Calculated properties

Within r2SCAN+rVV10, the reaction Ru(EtCp)2 → C14H17Ru* + H* (by C-H scission; Ru(EtCp)2 = bis(ethylcyclopentadienyl)ruthenium) at a full inhibitor layer of 1-octanethiol (bound by OctSH → C8H17S* + ½ H2; 5.7 per nm²), less one molecule per cell, on clean ruthenium (0001) surface (in-plane cell area 1.57 nm²) (remark: an unconfirmed saddle; the reference layer relaxed to a lower form) is found to have a d(C–H) of the reacting pair at the TS of 1.56 Å, a d(H–Ru) of the reacting pair at the TS of 1.71 Å and a d(C–Ru) of the reacting pair at the TS of 2.30 Å.

Within r2SCAN+rVV10, the reaction Hf(NMe2)4 → C8H23HfN4* + H* (by C-H scission; Hf(NMe2)4 = tetrakis(dimethylamido)hafnium) at a full inhibitor layer of (3-aminopropyl)triethoxysilane (bound by APTES → SiC7H18NO2* + C2H5O*; 1.3 per nm²), less one molecule per cell, on clean tungsten (110) surface (in-plane cell area 1.48 nm²) (remark: an unconfirmed saddle) is found to have a d(C–H) of the reacting pair at the TS of 1.51 Å, a d(H–W) of the reacting pair at the TS of 1.82 Å and a d(C–W) of the reacting pair at the TS of 2.32 Å.